DFT results

At the r2SCAN+rVV10 level, C16H18ClNO3 (P-1) shows an electron density of states mass of 6.9 m_e, an effective density of conduction states at 300 K of 4.5e+20 per cm³, a distance to the next conduction band of 0.02 eV, a hole mass of 3.4 m_e, a hole density of states mass of 4.0 m_e and an effective density of valence states at 300 K of 2e+20 per cm³. When SiC (P63mc) is measured, the hole mass is 1 m_e (6H, single overall value). According to DFT-r2SCAN, 6H-SiC has an electron density of states mass of 1.9 m_e, an effective density of conduction states at 300 K of 6.5e+19 per cm³, a distance to the next conduction band of 0.00 eV, a hole mass of 1.2 m_e, a hole density of states mass of 2.3 m_e and an effective density of valence states at 300 K of 9e+19 per cm³. According to r2SCAN+rVV10, Ca4AsNTe (Cmcm) has an electron density of states mass of 0.40 m_e, an effective density of conduction states at 300 K of 6.5e+18 per cm³, a distance to the next conduction band of 0.74 eV, a hole mass of 0.49 m_e, a hole density of states mass of 0.75 m_e and an effective density of valence states at 300 K of 1.6e+19 per cm³. At the r2SCAN+U+rVV10 level, TlMn2In2Cl7 (C2/m) shows an electron density of states mass of 1.1 m_e, an effective density of conduction states at 300 K of 3e+19 per cm³, a distance to the next conduction band of its spin of 0.01 eV, a hole mass of 2.1 m_e, a hole density of states mass of 2.6 m_e and an effective density of valence states at 300 K of 1.1e+20 per cm³.